- Be<sub>4</sub>Se<sub>5</sub>Zn in #160: DD-r2SCANH with spin-orbit coupling calculated E<sub>g</sub> 3.2 eV
- C<sub>2</sub>LuMo in #194: DFT-PBEsol calculated E<sub>g</sub> 0.0 eV
- NaNbO<sub>2</sub> in #194: DD-RSH-CAM with spin-orbit coupling calculated E<sub>g</sub> 2.5 eV
- HfO<sub>6</sub>P<sub>2</sub> in #205: DFT-HSE06 calculated E<sub>g</sub> 6.5 eV